crystal  symmetry  system  method  remark  result
neutral hydrolysis of the Si–O bond in SiF3-OPO(OH)2 (a cluster model of phosphosilicate glass) in aqueous solution  -  model with 3 extra explicit waters, reacting associatively in pure water  ωB97M-V/SMD//B3LYP-D4  this method missed its lab check  second-intermediate free energy referenced to the free reactants (adduct, 25 °C) -43.0 kJ mol⁻¹
NiSi2  Fm-3m  Cr at the Ni position (CrNi)  optB86b-vdW on r²SCAN geometries  not checked against measurements  solution energy of Cr relative to bulk Cr and bulk Ni 0.69 eV
perovskite NaTaO3  -  (110) film at -2% biaxial strain, space group Pnma, pseudocubic axes a ≤ b, single domain at 0 K and fixed strain  LDA  the same calculation in r2SCAN+rVV10 missed its lab check; the soft mode is very sensitive to the pseudopotentials  average static dielectric constant 92.7; static εr perpendicular to the film surface 137; static relative permittivity along the a axis 112; b-axis static dielectric constant 112; static permittivity εc 54.2
amorphous In-Ga-Zn oxide (In:Ga:Zn = 3:2:1)  -  O atom (bonded to 2 In and 2 Zn; 3.75 Å from the defect) at an O vacancy holding one H (charge +1; as H on metal; the missing O was bonded to 2 In, 1 Ga and 1 Zn; nearest metals Ga at 1.8 Å, Zn at 2.1 Å, In at 2.2 Å, In at 2.5 Å and In at 3.4 Å)  r2SCAN  not checked against measurements; a learned potential made the glass; without the cell's charged background, about 0.2 eV higher per unit of positive charge; with the core hole its sign may differ  initial-state chemical shift of the O 1s binding energy from its mean in the defect-free film 0.05 eV; initial-state O 1s core-level shift (CLS) from the same atom's binding energy in the pristine structure 0.00 eV
HfO2  Pca2_1  Ta–C defect pair (TaHf–CO), charge -3, at a 4-fold site of O, C1 symmetry, local vibrational mode: the only one, mainly a stretch of Ta-C  RPBE at r²SCAN's lattice  its lab check passed, but had no case like this  harmonic wavenumber 855 1/cm
InGaZnO4  P2/m  O–W defect pair (O_i–W_In), cations ordered, In site, first shell of 6 O with mean distance 2.19 Å, m_tot = 0 μB at q = +3 and 1 μB at q = +2, metastable (not lowest-energy) state at q = +2  HSE06  one charge is never the lowest (negative U); such values missed their lab check  reorganisation energy λ for q = +3, starting at the q = +2 equilibrium geometry 0.94 eV; Huang–Rhys factor in charge state +3, starting from the geometry of charge state +2 37; ħω_eff, charge state q = +3, along the +3/+2 configuration coordinate 20 meV; reorganisation energy λ for q = +2, starting at the q = +3 equilibrium geometry 1.00 eV; Huang–Rhys factor in charge state +2, starting from the geometry of charge state +3 40; ħω_eff, charge state q = +2, along the +3/+2 configuration coordinate 20 meV
the reaction Ru(C6H6)(chd)* → Ru(chd)* + C6H6* on Al-terminated RuAl(100) precovered with 16.1 H per nm²  -  1.61 nm² cell, chd: 1,3-cyclohexadiene  harmonic transition-state theory on optB88-vdW//rev-vdW-DF2  the same calculation in rev-vdW-DF2 missed its lab check on clean surfaces' barriers; any barrier to entering the layer is left out; DFT didn't follow the whole path; may be too fast, as any rise to the separated fragments isn't counted  log10 of the reactive sticking coefficient at 300 °C, neglecting site blocking by the layer -0.9
wurtzite AlN  P63mc  Ga on Al's site next to a vacancy of Al, charge 0, spin 3/2, about Cs symmetry, nucleus: Al with 4 N at 1.86 to 1.89 Å, 1.86 Å from the atom with the most spin, mean of 2 alike, the higher in isotropic coupling's size of 2 such  r²SCAN on HSE06 geometries  the isotropic part lacks core polarization  isotropic ²⁷Al HFCC -8.64 MHz; b(²⁷Al) = (A∥ − A_iso)/2 0.33 MHz
near-interfacial V_O in an amorphous ZrO2/Al2O3 bilayer, both layers amorphous  -  1.8 Å deep in a-ZrO2, measured from interface 1  TASK  one site in one model; shallow levels aren't counted; a lower structure may be missing  equilibrium trap charge state with EF at Ev of a-ZrO2 2 e; stable defect charge for the Fermi level at the bottom of the conduction band of amorphous ZrO2 0.00 e
amorphous In-Ga oxide (In:Ga = 1:5)  -  O atom (bonded to 1 In and 2 Ga; 2.80 Å from the defect) at an O vacancy with two H 4.0 and 5.8 Å away (charge +2; as one H on metal and a hydroxyl; the missing O was bonded to 3 Ga; the metals nearest to the vacant site are Ga at 2.1 Å, Ga at 2.2 Å, Ga at 2.6 Å, Ga at 2.8 Å and Ga at 3.0 Å)  HSE06 on r²SCAN geometries  such values missed their lab check; a learned potential made the glass; includes a lasting rearrangement of the glass  ¹⁷O quadrupolar coupling constant C_Q 6.18 MHz
amorphous SiO2 with a surface Si-CH3 density of 4.1 nm⁻²  -  F atom (bonded to Si of the surface) of reacted ClF3 (split into ClF (with no bond to the surface), CH3F (with CH3 from the slab, with no bond to the surface) and F (on Si)), 0.69 nm⁻² coverage  r²SCAN ΔSCF on r²SCAN+rVV10 geometries  not checked against measurements; one small patch, and a learned potential made the glass; other products may be lower  EB(F 1s) minus mean EB of the 3 F bonded to Cl in gaseous ClF3 -0.89 eV; initial-state contribution to the F 1s XPS shift relative to F bonded to Cl in the isolated ClF3 molecule, averaged over 3 such atoms -1.13 eV; final-state (screening) contribution to the F 1s binding-energy shift relative to F bonded to Cl in gaseous ClF3, averaged over 3 such atoms 0.24 eV
amorphous In-Ga-Zn-O (In:Ga:Zn = 1:2:1)  -  O atom (neighbours Ga at 1.81 Å (which has 4 O), Zn at 1.95 Å (4 O), In at 2.19 Å (6 O)), melt-quench model no. 7, without defects, 1 eV smearing, energy calibration from the experimental ZnO peak position  r²SCAN with half a core hole  not checked against measurements; a learned potential made the glass  cross section at the 1st of 2 maxima in the O K-edge NEXAFS spectrum 1.53 Mb; maximum cross-section σ_max of O K-edge absorption peak 2 of 2 0.45 Mb
bare Rh(111)  -  ordered monolayer of the phosphonic acid C11H23O3P (R-PO(OH)2 → RPO3H* + ½ H2, R = undec-10-enyl), 4.02 molecules per nm², 1 per cell  rev-vdW-DF2  not checked against measurements  grafting energy per molecule from the vapour onto the ungrafted surface (favourable when negative) -2.31 eV; areal reaction energy ΔE/A (uncoated surface and gas as reference, ΔE < 0 favorable) -9.3 eV/nm²; WF of the uncoated surface 5.46 eV
heavily doped InGaZnO4 (R3m) in which 1.4×10²¹ arsenic atoms per cm³ replace 11.1% of the zinc atoms  -  crystal with Ga layers and Zn layers kept apart, neutral dopants (q = 0) in a periodic array, cell vectors fixed at the undoped r2SCAN lattice, site symmetry 1, no spin-orbit interaction  r2SCAN  not checked against measurements; another form is close in energy, and other methods may prefer it  Fermi level position above the conduction band edge of the undoped host in the rigid-band approximation (RBA) at the same electron count 1.338 eV; rigid-band density of states at the Fermi level of the undoped host at the same electron concentration 2.1e+21 per eV per cm³
amorphous In-Ga-Zn-O (In:Ga:Zn = 2:1:2)  -  Zn atom (with a share of the trapped electrons; neighbours O at 1.91 and 1.97 Å; nearest metal Ga at 2.49 Å; 1.5 Å from the defect) at an O vacancy (charge 0; the missing O was bonded to 2 In, 1 Ga and 1 Zn; nearest metals Zn at 1.5 Å, Ga at 1.6 Å, In at 2.7 Å, In at 2.7 Å and Zn at 3.2 Å)  r2SCAN  such values missed their lab check; a learned potential made the glass  ⁶⁷Zn quadrupole coupling constant (C_Q) 43.5 MHz; ηQ 0.51
Mg_3 on tetragonal W2N (β-Mo2N type), clean (001) surface  -  lowest-energy structure found, unreacted with the surface  RPBE  the same calculation in r2SCAN+rVV10 missed its lab check; the surface is metastable, as it has a lower form  island binding energy per atom with respect to well-separated adatoms (> 0 if bound) 0.22 eV; ΔE for detaching one adatom to infinite separation on the surface 0.40 eV; energy per atom relative to the bulk metal -0.31 eV; binding energy per atom relative to free atoms (positive = bound) 1.65 eV
cubic Y2O3  -  H–Al defect pair (H_i–Al_Y), charge 0, spin 1/2, on the Y site with 6 O at a mean 2.28 Å, about C1 symmetry, nucleus: O with 4 Y at 2.27 to 2.28 Å and 1 H at 2.59 Å, 2.59 Å from the atom with the most spin  HSE06  this charge is never the stable one  ¹⁷O A-tensor eigenvalue of smallest magnitude -5.88 MHz; principal component of A(¹⁷O) with the second-largest magnitude -6.05 MHz; largest-magnitude principal value of the ¹⁷O hyperfine tensor -25.3 MHz; A_iso^core(¹⁷O) 5.26 MHz
bixbyite In2O3  Ia-3  Ti–C defect pair (TiIn–CO), charge +2, spin 1/2, on the In site with 6 O at a mean 2.19 Å, about C1 symmetry, nucleus: In with 5 O at 2.13 to 2.22 Å and 1 C at 2.46 Å, 2.46 Å from the atom with the most spin  DD-PBE0 on HSE06 geometries  the isotropic part lacks core polarization  A_iso(¹¹⁵In) 316 MHz; ¹¹⁵In dipolar hyperfine coupling T (A∥ = A_iso + 2T) 28.0 MHz
amorphous In-Ga-Zn-O (In:Ga:Zn = 5:1:6)  -  Zn atom (neighbours O at 1.91, 1.96, 1.98, 2.10 and 2.27 Å; nearest metal Zn at 2.83 Å; 2.67 Å from the defect) at interstitial H (charge +1; as a hydroxyl; nearest metals In at 2.6 Å, In at 2.6 Å, Zn at 2.7 Å, Zn at 2.7 Å and In at 3.0 Å)  r2SCAN  such values missed their lab check; a learned potential made the glass  ⁶⁷Zn quadrupole coupling constant (C_Q) 16.1 MHz; ηQ 0.35
the reaction Al(N(CH3)2)2(dmap)* → Al(N(CH3)2)(dmap)* + N(CH3)2* on Al-terminated Ni2Al3(10-11)  -  dmap: 1-dimethylamino-2-propoxide  harmonic transition-state theory on optB88-vdW//rev-vdW-DF2  the same calculation in rev-vdW-DF2 missed its lab check on barriers; the barrier may be far too high, as the path may not begin at the reactant's lowest pose  log10 of the forward rate constant in s⁻¹ at 200 °C 0.8; log10 of the forward rate constant in s⁻¹ at 300 °C 2.8; log10 of the forward rate constant in s⁻¹ at 400 °C 4.3; log10 of the reverse rate constant in s⁻¹ at 300 °C, per site at unit coverages -0.6; log10 of the reactive uptake coefficient per gas-surface collision at T = 300 °C 0.0
amorphous In-Ga-Zn oxide (In:Ga:Zn = 1:4:1)  -  O atom (bonded to 1 In, 1 Ga and 1 Zn; to 1 In, 2 Ga and 1 Zn without the defect; 3.85 Å from the defect) at interstitial H (charge -1; as a hydroxyl; nearest metals Ga at 2.5 Å, In at 2.7 Å, In at 2.8 Å, In at 3.2 Å and Ga at 3.2 Å)  HSE06 on r²SCAN geometries  such values missed their lab check; a learned potential made the glass; metals trap two of the electrons, and in HSE06 such forms are almost never as stable as charge +1; the sign means little, as η is near 1  ¹⁷O quadrupolar coupling constant C_Q 4.98 MHz
β-Si3N4(0001) surface terminated with 6.0 NH2 and 6.0 NH per nm²  -  band of the wag of NH2 bonded to N (one mode per cell) at the reacting site after the step N-MoF5* + N2H4 → N-MoF4(NHNH2)* + HF (earlier: MoF6 binds at N-H and loses F as HF; one surface proton had also moved), cell area 1.5 nm²  PBEsol  such values missed their lab check in r2SCAN+rVV10; the product may have lower forms  harmonic wavenumber 848 1/cm
gaseous ZrCl(OH)3  -  name: chlorotrihydroxozirconium  G0W0@ωB97X-D3(BJ)//ωB97X-D3(BJ)  not checked against measurements  IE of occupied level 1, numbered from the top with degenerate levels merged 11.2 eV; IE of occupied level 2, numbered from the top with degenerate levels merged 11.7 eV; IE of occupied level 3, numbered from the top with degenerate levels merged 11.9 eV; IE of occupied level 4, numbered from the top with degenerate levels merged 12.2 eV; IE of occupied level 5, numbered from the top with degenerate levels merged 12.6 eV; IE of occupied level 6, numbered from the top with degenerate levels merged 12.9 eV
the aqueous cleavage of the Si-N bond of Si(OH)F2-NHSiH3 (a cluster model of silicon nitride) by H2F3⁻  -  3 further explicit waters, etchant at 1 mol/L, associative path  ωB97M-V/C-PCM//B3LYP-D4  this method missed its lab check  reactant-complex free energy at 25 °C, referenced to the free reactants 18.4 kJ mol⁻¹; Gibbs free energy of the first transition state (Si-F bond formation) relative to the separated reactants at 25 °C 30.2 kJ mol⁻¹; free energy of intermediate 1 (adduct) at 25 °C with respect to the separated reactants 12.6 kJ mol⁻¹; Gibbs energy ΔG at 25 °C of transition state 2 (2 hydrogen transfers) referenced to infinitely separated reactants 16.9 kJ mol⁻¹; second-intermediate free energy referenced to the free reactants (adduct, 25 °C) -11.5 kJ mol⁻¹; G(product complex) − G(separated reactants) at 25 °C -46.1 kJ mol⁻¹